Co1 Nb3 Ni7 (No. 8) | DFT-PBEsol (remark: doubtful: it includes the strain energy of another functional's geometry) | E_mix (ref. Nb₃Co₈ and Nb₃Ni₈, both C2/m) -6.484 meV atom⁻¹
Co3 Nb3 Ni5 (No. 8) | DFT-PBEsol (remark: doubtful: it includes the strain energy of another functional's geometry) | E_mix (ref. Nb₃Co₈ and Nb₃Ni₈, both C2/m) 14.21 meV atom⁻¹
Nb3Co5Ni3 (Cm) | DFT-PBEsol (remark: doubtful: it includes the strain energy of another functional's geometry) | E_mix (ref. Nb₃Co₈ and Nb₃Ni₈, both C2/m) 22.08 meV atom⁻¹